r2SCAN meta-GGA predicts that Sc6Ni5Ag (space group Cmmm) has a L* value of 66, a CIELAB red-green coordinate a* of 4, a CIELAB yellow-blue coordinate b* of -4 and a C*_ab of 5. r2SCAN meta-GGA gives Ni2RuZnN (space group P4/mmm) a L* value of 75, a CIELAB red-green coordinate a* of 1, a CIELAB yellow-blue coordinate b* of 9 and a C*_ab of 9. r2SCAN meta-GGA gives Ce6Mg23Sn (space group Fm-3m) a L* value of 82, a CIELAB red-green coordinate a* of -1, a CIELAB yellow-blue coordinate b* of 0.00 and a C*_ab of 1. r2SCAN meta-GGA predicts that Mg5Ga4Bi (space group P4/mmm) has a L* value of 90, a CIELAB red-green coordinate a* of 15, a CIELAB yellow-blue coordinate b* of 10 and a C*_ab of 18. r2SCAN meta-GGA gives RhPt14Sb (space group Cmmm) a L* value of 88, a CIELAB red-green coordinate a* of 1, a CIELAB yellow-blue coordinate b* of 5 and a C*_ab of 5. r2SCAN meta-GGA predicts that La5Ni2Pd5 (space group C2/m) has a L* value of 76, a CIELAB red-green coordinate a* of 1, a CIELAB yellow-blue coordinate b* of 3 and a C*_ab of 3. r2SCAN meta-GGA gives Ba4CuSb3O12 (space group Im-3m) a L* value of 42, a CIELAB red-green coordinate a* of -2, a CIELAB yellow-blue coordinate b* of -7 and a C*_ab of 7. r2SCAN meta-GGA predicts that Y8CN3S4 (space group R-3m) has a L* value of 46, a CIELAB red-green coordinate a* of -7, a CIELAB yellow-blue coordinate b* of -6 and a C*_ab of 9. r2SCAN meta-GGA predicts that Zr4CuAu (space group P4/mmm) has a L* value of 80, a CIELAB red-green coordinate a* of -1, a CIELAB yellow-blue coordinate b* of -4 and a C*_ab of 4. r2SCAN meta-GGA gives Cu8AgAl4 (space group Pmm2) a L* value of 83, a CIELAB red-green coordinate a* of -1, a CIELAB yellow-blue coordinate b* of 1 and a C*_ab of 2. r2SCAN meta-GGA gives Y2Ni3CuGe4 (space group P-4m2) a L* value of 71, a CIELAB red-green coordinate a* of 6, a CIELAB yellow-blue coordinate b* of 2 and a C*_ab of 6. r2SCAN meta-GGA predicts that La2Pt4CuGe3 (space group P-4m2) has a L* value of 74, a CIELAB red-green coordinate a* of 0.00, a CIELAB yellow-blue coordinate b* of 1 and a C*_ab of 1. r2SCAN meta-GGA gives Nb5Pt3O (space group P63/mcm) a L* value of 80, a CIELAB red-green coordinate a* of -1, a CIELAB yellow-blue coordinate b* of 4 and a C*_ab of 5. r2SCAN meta-GGA gives PdSiP (space group C2/m) a L* value of 70, a CIELAB red-green coordinate a* of 0.00, a CIELAB yellow-blue coordinate b* of 4 and a C*_ab of 4. r2SCAN meta-GGA predicts that SrCuAlGe2 (space group I-4m2) has a L* value of 75, a CIELAB red-green coordinate a* of 0.00, a CIELAB yellow-blue coordinate b* of -7 and a C*_ab of 7. r2SCAN meta-GGA predicts that BaLaMg2In2 (space group P-3m1) has a L* value of 78, a CIELAB red-green coordinate a* of 2, a CIELAB yellow-blue coordinate b* of -1 and a C*_ab of 2.